RbCoZrSe3 (P21/m, monoclinic) by r2SCAN+rVV10 shifted to the HSE06 gap → computed energy difference ΔE (absorption onset minus band gap) 0.16 eV, threshold energy for direct absorption of 10 per micrometer 1.76 eV, coefficient of direct absorption for 589 nm light 10 per μm, ideal solar cell efficiency for a 0.5 μm thick absorber with direct absorption only 26.5 %
Ge3Si13 (P1, triclinic) by r2SCAN shifted to the HSE06 gap → computed energy difference ΔE (absorption onset minus band gap) 1.51 eV, threshold energy for direct absorption of 10 per micrometer 3.09 eV, coefficient of direct absorption for 589 nm light 0.27 per μm, ideal solar cell efficiency for a 0.5 μm thick absorber with direct absorption only 6.0 %
PbCrReO6 (P312, trigonal) by r2SCAN+U shifted to the HSE06 gap → computed energy difference ΔE (absorption onset minus band gap) 0.36 eV, threshold energy for direct absorption of 10 per micrometer 2.34 eV, coefficient of direct absorption for 589 nm light 0.11 per μm, ideal solar cell efficiency for a 0.5 μm thick absorber with direct absorption only 15.8 %
BaCoPuO5 (C2/c, monoclinic) by r2SCAN+U shifted to the HSE06 gap → computed energy difference ΔE (absorption onset minus band gap) 0.37 eV, threshold energy for direct absorption of 10 per micrometer 2.32 eV, coefficient of direct absorption for 589 nm light 0.00 per μm, ideal solar cell efficiency for a 0.5 μm thick absorber with direct absorption only 13.6 %
RbCuF5 (P4/mmm, tetragonal) by r2SCAN shifted to the HSE06 gap → computed energy difference ΔE (absorption onset minus band gap) 0.15 eV, threshold energy for direct absorption of 10 per micrometer 2.56 eV, coefficient of direct absorption for 589 nm light 0.00 per μm, ideal solar cell efficiency for a 0.5 μm thick absorber with direct absorption only 10.7 %
FrPbAs (R3m) by r2SCAN shifted to the HSE06 gap with spin–orbit coupling → computed energy difference ΔE (absorption onset minus band gap) 0.08 eV, threshold energy for direct absorption of 10 per micrometer 1.37 eV, coefficient of direct absorption for 589 nm light 23 per μm, ideal solar cell efficiency for a 0.5 μm thick absorber with direct absorption only 11.3 %
CoMn(PO4)2 (P1, triclinic) by r2SCAN+U shifted to the HSE06 gap → computed energy difference ΔE (absorption onset minus band gap) 0.13 eV, threshold energy for direct absorption of 10 per micrometer 2.62 eV, coefficient of direct absorption for 589 nm light 0.00 per μm, ideal solar cell efficiency for a 0.5 μm thick absorber with direct absorption only 16.2 %
FeZrBr7 (Pc, monoclinic) by r2SCAN+U+rVV10 shifted to the HSE06 gap → computed energy difference ΔE (absorption onset minus band gap) 0.04 eV, threshold energy for direct absorption of 10 per micrometer 2.92 eV, coefficient of direct absorption for 589 nm light 0.00 per μm, ideal solar cell efficiency for a 0.5 μm thick absorber with direct absorption only 7.7 %
TaHTeSe (R3m) by r2SCAN+rVV10 shifted to the HSE06 gap → computed energy difference ΔE (absorption onset minus band gap) 0.54 eV, threshold energy for direct absorption of 10 per micrometer 2.81 eV, coefficient of direct absorption for 589 nm light 0.00 per μm, ideal solar cell efficiency for a 0.5 μm thick absorber with direct absorption only 9.9 %
HgVAsO6 (P312) by r2SCAN shifted to the HSE06 gap → computed energy difference ΔE (absorption onset minus band gap) 0.60 eV, threshold energy for direct absorption of 10 per micrometer 3.30 eV, coefficient of direct absorption for 589 nm light 0.00 per μm, ideal solar cell efficiency for a 0.5 μm thick absorber with direct absorption only 6.0 %
MnAlTeO6 (C2/c) by r2SCAN+U shifted to the HSE06 gap → computed energy difference ΔE (absorption onset minus band gap) 0.12 eV, threshold energy for direct absorption of 10 per micrometer 2.81 eV, coefficient of direct absorption for 589 nm light 0.00 per μm, ideal solar cell efficiency for a 0.5 μm thick absorber with direct absorption only 12.5 %
K3Na2SnP3 (Cmce, orthorhombic) by r2SCAN+rVV10 shifted to the HSE06 gap → computed energy difference ΔE (absorption onset minus band gap) 0.12 eV, threshold energy for direct absorption of 10 per micrometer 2.42 eV, coefficient of direct absorption for 589 nm light 2.7 per μm, ideal solar cell efficiency for a 0.5 μm thick absorber with direct absorption only 22.2 %
Ca2TiReO6 (P21/m, monoclinic) by r2SCAN+U shifted to the HSE06 gap → computed energy difference ΔE (absorption onset minus band gap) 0.24 eV, threshold energy for direct absorption of 10 per micrometer 2.53 eV, coefficient of direct absorption for 589 nm light 0.00 per μm, ideal solar cell efficiency for a 0.5 μm thick absorber with direct absorption only 12.0 %
Sr2C3 (Fdd2) by r2SCAN shifted to the HSE06 gap → computed energy difference ΔE (absorption onset minus band gap) 0.56 eV, threshold energy for direct absorption of 10 per micrometer 2.46 eV, coefficient of direct absorption for 589 nm light 0.00 per μm, ideal solar cell efficiency for a 0.5 μm thick absorber with direct absorption only 12.1 %
FrHgCl2 (I4mm) by r2SCAN+rVV10 shifted to the HSE06 gap → computed energy difference ΔE (absorption onset minus band gap) 0.02 eV, threshold energy for direct absorption of 10 per micrometer 2.12 eV, coefficient of direct absorption for 589 nm light 9.9 per μm, ideal solar cell efficiency for a 0.5 μm thick absorber with direct absorption only 29.2 %
MgHgSn2As4 (I-4, tetragonal) by r2SCAN+rVV10 shifted to the HSE06 gap → computed energy difference ΔE (absorption onset minus band gap) 0.09 eV, threshold energy for direct absorption of 10 per micrometer 1.78 eV, coefficient of direct absorption for 589 nm light 36 per μm, ideal solar cell efficiency for a 0.5 μm thick absorber with direct absorption only 11.7 %